Simulation summary

Crystal & Case & Method & Remark & Result \\
\hline
Ir(cyclo[C(CH2)CHCHCHCH])(cod)* dissociation on Ir(111) (yielding Ir(cod)* + cyclo[C(CH2)CHCHCHCH]*) & cod: 1,5-cyclooctadiene & RPBE//rev-vdW-DF2 & this method puts whole depositions too far uphill & reaction energy relative to isolated adsorbed species, without coadsorbate interactions -0.85 eV \\
LaAlO3 in the amorphous state & reaction La-O + NH3 → La-NH2 + H-O of one molecule with one La-O bond, single typical site, bond length 2.45 Å, first shell of target La: 6 O, of leaving O: 1 Al and 3 La, angles to the bond at O: 99°, 112°, 121° & rev-vdW-DF2 on r2SCAN+rVV10 geometries & the same calculation in r2SCAN+rVV10 missed its lab check on reaction energies; a learned potential made the glass; other bonds change too; the search is unsure in glasses with a metal; the attacked bond doesn't fully break & ΔE_rxn (vs. free molecule + empty glass, negative = favourable) 1.82 eV \\
reaction Mo((CH3)3CN)2(N(CH3)2)* → Mo((CH3)3CN)(N(CH3)2)* + (CH3)3CN* on Mo/N-terminated β-Mo2N(001) & - & RPBE//rev-vdW-DF2 & this method puts whole depositions too far uphill; the program warned about an electronic state & reaction energy relative to isolated adsorbed species, without coadsorbate interactions -0.09 eV \\
Ir(CH2CHCH2)2* → Ir(CH2CHCH2)* + CH2CHCH2* on Si-terminated IrSi(011) (lattice parameters b < a < c) & - & rev-vdW-DF2 & this method puts whole depositions too far uphill & reaction energy relative to isolated adsorbed species, without coadsorbate interactions -0.58 eV \\
MoHOCl2* + H* -> MoOCl2* + H2* on Mo (110) & - & RPBE//rev-vdW-DF2 & this method puts whole depositions too far uphill; a pose with a barely broken bond is lower & reaction energy relative to isolated adsorbed species, without coadsorbate interactions 0.64 eV \\
CH3C(O)CHO* → CH3C(CH)O* + O* on Cu(111) & - & rev-vdW-DF2 & not checked against measurements & reaction energy relative to isolated adsorbed species, without coadsorbate interactions 0.31 eV \\
NiAl(110) bearing 9.7 F per nm² on the terrace & etch step *AlF2 + *F → AlF3(g) (the Al is an adatom, and takes F from the terrace), lateral cell area of 0.92 nm² & rev-vdW-DF2//r2SCAN+rVV10 & not checked against measurements; other bonds change too & net reaction energy after product desorption 0.60 eV; reaction energy excluding product desorption -1.27 eV; E_des(product) 1.88 eV; E_des (from the most stable adsorbed form found) 1.63 eV \\
amorphous MoO3 with 4.1 OH per nm² (a model of molybdenum's native oxide) & reaction [C6H6N]* + HfCl4 → Cl* + [C6H6N]HfCl3 at a full inhibitor layer of aniline (bound by aniline + OH* → C6H6N* + H2O; 2.7 per nm²), 1.46 nm² cell & optB88-vdW//r2SCAN+rVV10 & not checked against measurements; one patch of a glass that a learned potential made & ΔE_rxn (separated reactants → separated products) 0.75 eV \\
splitting of adsorbed Al(CH3CH(CH2)CH3)F2 into surface-bound Al(CH3CH(CH2)CH3)F and one fluorine adatom on the Al/Ir-terminated (110) face of IrAl & - & rev-vdW-DF2 & this method puts whole depositions too far uphill & reaction energy relative to isolated adsorbed species, without coadsorbate interactions 0.73 eV \\
elementary step RuCl2(CO)3* + AlCl3* → RuCl(CO)3* + AlCl4* on Al-terminated RuAl(100) & - & r2SCAN+rVV10//rev-vdW-DF2 & this method puts whole depositions too far uphill & reaction energy relative to isolated adsorbed species, without coadsorbate interactions -0.82 eV \\
CHCHC* → CCHC* + H* on Rh(111) & - & optB88-vdW//rev-vdW-DF2 & not checked against measurements & reaction energy relative to isolated adsorbed species, without coadsorbate interactions 0.32 eV \\
F–P bond cleavage (PF* → F* + P*) on the Si termination of hexagonal MoSi2(10-11) & - & RPBE//rev-vdW-DF2 & not checked against measurements & reaction energy relative to isolated adsorbed species, without coadsorbate interactions -1.33 eV \\
TiN (100), bare & reaction WF6 → WF5* + F* at a full inhibitor layer of butanethiol (bound by BuSH → C4H9S* + ½ H2; 5.6 per nm²), lateral cell area: 1.78 nm² & rev-vdW-DF2//r2SCAN+rVV10 & not checked against measurements; other bonds change too; the inhibitors move aside, over an unknown barrier; the reference layer relaxed to a lower form & ΔE_rxn (separated reactants → adsorbed products) 0.39 eV \\
reaction CH3* → CH2* + H* on Al-terminated θ-CuAl2(001) precovered with 4.1 CH3 per nm² & simulation cell of 1.46 nm² in the surface plane & r2SCAN+rVV10//rev-vdW-DF2 & not checked against measurements; the surface itself rearranges & reaction energy relative to isolated adsorbed species, without coadsorbate interactions -0.25 eV \\
methylated a-SiO2 representing SiOCH, with surface densities of 2.8 nm⁻² for Si-CH3 and 1.4 nm⁻² for OH & reaction OH* + PhCOOH → C7H5O2* + H2O (PhCOOH = benzoic acid), lateral cell area: 1.45 nm² & ωB97M-V//r2SCAN+rVV10 & not checked against measurements; one patch of a glass that a learned potential made; the slab may have a lower form & ΔE_rxn (separated reactants → adsorbed products) -0.58 eV; ΔE_rxn (separated reactants → separated products) -0.11 eV; energy of desorption of the volatile product 0.46 eV \\
Al(C2H5)Cl* fragmentation step giving AlCl* + C2H5* on a RhAl(110) slab with an Al/Rh mixed termination & - & optB88-vdW//rev-vdW-DF2 & this method puts whole depositions too far uphill & reaction energy relative to isolated adsorbed species, without coadsorbate interactions 0.15 eV \\
the reaction AlF* + H* → Al* + HF* on Al-terminated Al3Ta(110) & - & r2SCAN+rVV10//rev-vdW-DF2 & this method puts whole depositions too far uphill & reaction energy relative to isolated adsorbed species, without coadsorbate interactions 1.17 eV \\
decomposition of the PO adsorbate to O and P adatoms on cobalt (0001) & - & optB88-vdW//rev-vdW-DF2 & not checked against measurements & reaction energy relative to isolated adsorbed species, without coadsorbate interactions -0.36 eV \\
reaction Ru(CH2CHCH2)(cod)* → Ru(CH2CHCH2)* + cod* on Ru(0001) & cod: 1,5-cyclooctadiene & optB88-vdW//rev-vdW-DF2 & this method puts whole depositions too far uphill & reaction energy relative to isolated adsorbed species, without coadsorbate interactions -0.23 eV \\
a-InGaZnO4 with a surface OH coverage of 6.9 per nm² & reaction Hf(NMe2)4 → Hf(NMe2)3* + NMe2* (Hf(NMe2)4 = tetrakis(dimethylamido)hafnium), lateral cell area: 1.16 nm² & optB88-vdW//r2SCAN+rVV10 & not checked against measurements; one patch of a glass that a learned potential made; the slab has a lower form & ΔE_rxn (separated reactants → adsorbed products) -1.98 eV \\
AlHCl2* dissociation to AlHCl* + Cl* on the CoAl(110) surface exposing both Al and Co & - & RPBE//rev-vdW-DF2 & this method puts whole depositions too far uphill & reaction energy relative to isolated adsorbed species, without coadsorbate interactions -0.17 eV \\
Si3H8* dissociation to SiH3SiH2SiH2* + H* on the NiSi(111) surface exposing both Ni and Si & - & r2SCAN+rVV10//rev-vdW-DF2 & not checked against measurements & reaction energy relative to isolated adsorbed species, without coadsorbate interactions -1.47 eV \\
the reaction HCHO* → HCO* + H* on Si-terminated PtSi(011) (axes b < a < c) & - & rev-vdW-DF2 & not checked against measurements & reaction energy relative to isolated adsorbed species, without coadsorbate interactions 0.49 eV \\
Si(111) with a full layer of Cl, one on each top Si atom & etch step (*Si)2SiCl2 + Cl2(g) → (*Si)SiCl3 + *SiCl (Cl2 breaking the Si-Si back bond; once the site has reacted with 1 Cl2), lateral cell area of 1.15 nm² & ωB97M-V//r2SCAN+rVV10 & not checked against measurements; a ligand bridges two atoms, which the equation doesn't show; an adsorbed atom starts beneath the surface; includes the strain of a crowded layer; other bonds change too & ΔE_rxn (separated reactants → product) -0.95 eV \\
CH3CH2CH2CH2* → CH3CH2CH2CH* + H* on W(110) & - & RPBE//rev-vdW-DF2 & not checked against measurements & reaction energy relative to isolated adsorbed species, without coadsorbate interactions -0.44 eV \\
SiClCH2CHCH2* fragmentation step giving CH2CHCH2* + SiCl* on a CoSi(100) slab with an Co/Si mixed termination & - & rev-vdW-DF2 & not checked against measurements & reaction energy relative to isolated adsorbed species, without coadsorbate interactions 0.29 eV \\
clean C54-TiSi2(001) & reaction Hf(NMe2)4 → Hf(NMe2)3* + NMe2* (Hf(NMe2)4 = tetrakis(dimethylamido)hafnium), lateral cell area: 1.57 nm² & rev-vdW-DF2//r2SCAN+rVV10 & not checked against measurements; the slab has a lower form & reaction energy to the adsorbed products relative to the separated reactants (annealed surface) -3.32 eV \\
fluorinated (-111)-oriented slab of monoclinic HfO2 with 18.3 × 10¹⁴ fluorine atoms per cm² & etch step *HfF4 + *O + HF(g) + H2O(g) → *HfF4-F + *O-H + H2O(g) (HF splitting its H-F bond over HfF4 and O, with H2O as the proton's relay), bonded neighbors of one Hf in the initial state: O (1.96, 1.98, 2.22 Å), F (2.01, 2.05, 2.14, 2.34 Å), lateral cell area 1.31 nm² & ωB97M-V//r2SCAN+rVV10 & not checked against measurements; other bonds change too; the surface is metastable, as it has a lower form & ΔE_rxn (separated reactants → separated products) 0.61 eV; E_rxn at the best site found, isolated reactants to isolated products -0.02 eV \\
NbH2* → NbH* + H* on the Si-terminated NbSi2(10-12) surface & - & RPBE//rev-vdW-DF2 & this method puts whole depositions too far uphill; the surface itself rearranges & reaction energy relative to isolated adsorbed species, without coadsorbate interactions 0.03 eV \\
a-Si3N4 surface bearing 4.3 NH2 groups and 4.3 NH groups per nm² & reaction [C2H3O2]* + Hf(MeCp)2Me2 → Me* + [C2H3O2]Hf(MeCp)2Me (Hf(MeCp)2Me2 = dimethylbis(methylcyclopentadienyl)hafnium) at a full inhibitor layer of acetic acid (bound by AcOH + NH2* → C2H3O2* + NH3; 4.3 per nm²), lateral cell area: 1.16 nm² & ωB97M-V//r2SCAN+rVV10 & not checked against measurements; its edge-sharing tetrahedra may be unusually reactive; one patch of a glass that a learned potential made; the slab has a lower form & ΔE_rxn (separated reactants → adsorbed products) -1.68 eV; ΔE_rxn (separated reactants → separated products) -0.59 eV \\
reaction SiC* → C* + Si* on Ni-terminated δ-Ni2Si(100) (axes b < a < c) & - & optB88-vdW//rev-vdW-DF2 & not checked against measurements; the surface itself rearranges & reaction energy relative to isolated adsorbed species, without coadsorbate interactions -0.01 eV \\
reaction AlH(acac)* → Al(acac)* + H* on Al/Sc-terminated Al3Sc(111) & acac: acetylacetonate & rev-vdW-DF2 & this method puts whole depositions too far uphill & reaction energy relative to isolated adsorbed species, without coadsorbate interactions -0.01 eV \\